[DFT-HSE06] interstitial-type O defect near the interface of an orthorhombic Hf0.5Zr0.5O2(100) layer on non-crystalline SiO2, 1.2 Å into the amorphous SiO2 from interface 1, bonded to 1 O + 1 Si at charge +2, bonded to 1 Hf + 1 Si at charge -2 (remark: one site in one model; a metastable level; this method missed its lab check; includes rebonding): Franck–Condon level for the -1 → 0 charge change, measured up from the VBM of orthorhombic Hf0.5Zr0.5O2 = 0.29 eV, E_relax after vertical transition (-1 → 0) = 2.45 eV, configuration-coordinate difference ΔQ between the 0 and -1 charge states = 12.8 amu^½ Å